trigonal PtPb<sub>4</sub>C<sub>4</sub>Sn in P3m1, trigonal by r²SCAN → density 10.07 g/cm³, mean distance to the nearest neighbour 2.314 Å, lattice constant a 3.695 Å, lattice constant c 16.60 Å, mean distance from the Pb site to its first shell of neighbours 2.385 Å
orthorhombic ordered Sn<sub>0.25</sub>Si<sub>0.75</sub>O<sub>2</sub> in Pmm2, orthorhombic by PBE → electron effective mass 0.33 electron masses
monoclinic ordered Hf<sub>0.5</sub>Zr<sub>0.5</sub>S<sub>2</sub> in P2/m, monoclinic, biaxially strained by +2% in the (100) plane, cell otherwise fixed by WC (remark: doubtful) → electron effective mass 0.64 electron masses
TiWSi4 in Amm2, +1% uniaxial strain along [100] by vdW-DF-C09 → density of states within about 0.2 eV of the Fermi level 0.512 states/eV per atom
monoclinic AgH<sub>4</sub>GaO<sub>4</sub> in P2/m, monoclinic by LAK (remark: doubtful: it includes the strain energy of another functional's geometry) → formation energy -1.18 eV per atom
Ge2Si in P3m1, +4.5% biaxial strain in the (0001) plane, other dimensions held by Tersoff (force field) → energy relative to the unstrained cell 52.09 meV/atom, mean in-plane stress, positive in tension 7.724 GPa
ThIrAl in P-62m, on the lattice of ThIrGa by LDA → density of states within about 0.2 eV of the Fermi level 0.634 states/eV per atom
tetragonal TaWTe<sub>8</sub> in P422, tetragonal, [001] axis strained uniaxially by -1.5% by PBE → mean transverse strain 0.197 %
wurtzite BP by HSE06@PBE → calculated band gap 1.80 eV; vs experimental value: BP (F-43m): band gap 2.0 eV (298 K)
tetragonal CsAgO in I4/mmm, tetragonal, initial symmetry I4/mmm by PBEsol → calculated smallest direct gap 1.417 eV
alpha-Zn<sub>3</sub>P<sub>2</sub> by HSE06 → calculated smallest direct gap 1.165 eV; vs experimental value: band gap 1.5 eV (300 K, direct)
MgCdZn2S4 in Amm2 by PET-OMat-S (machine-learned potential) → bulk modulus 61 GPa
cubic TiSiO<sub>4</sub> in F-43m, cubic by LDA+U → electron effective mass 4.87 electron masses
tetragonal LaGeSi in I-4m2, tetragonal by PBE → lattice constant a 4.284 Å, lattice constant c 15.08 Å, density 5.751 g/cm³, mean distance to the nearest neighbour 2.713 Å
Rb2MnF6 in Fm-3m, -1.6% biaxial strain in the (111) plane by optB88-vdW+U → magnetic moment 0.33 μB per atom
KNaO8I2 in R-3m by mBJ → electron effective mass 1.03 electron masses